First-principles data

formula, case, theory, remark, result
β-Si3N4(0001) with 6.0 NH2 and 6.0 NH per nm², "reaction N-H* + Si(OEt)4 → N-Si(OEt)3* + EtOH (first ligand exchange), 1.50 nm² cell", r²SCAN+rVV10, -, Bader charge of the reacting N atom at the transition state -1.87 e; Bader charge of the reacting H atom at the transition state 0.54 e; Bader charge of the reacting Si atom at the transition state 3.28 e; Bader charge of the reacting O atom at the transition state -1.24 e
bare Ru(0001) slab, "reaction [C5H5N]* + Ru(chd)(CO)3 → [C5H5N]Ru(chd)(CO)2* + CO (Ru(chd)(CO)3 = tricarbonyl(1,3-cyclohexadiene)ruthenium) at a full inhibitor layer of pyridine (bound by pyridine → pyridine*; 2.5 per nm²), 1.57 nm² of surface per supercell", r²SCAN+rVV10, -, Bader charge of the reacting N atom at the transition state -1.10 e; Bader charge of the reacting Ru atom at the transition state 0.81 e; Bader charge of the reacting C atom at the transition state 1.10 e
otherwise H-terminated GaN(0001), "reaction GaH(g) + NH2* → NH(GaH2)* (insertion in a surface bond) at a surface Ga atom, 0.75 ML H coverage, H on an adjacent Ga, 1.05 nm² surface cell", r²SCAN+rVV10, the surface rearranged as it relaxed, Bader charge of the reacting N atom at the transition state -1.37 e; Bader charge of the reacting H atom at the transition state -0.11 e; Bader charge of the reacting Ga atom at the transition state 1.21 e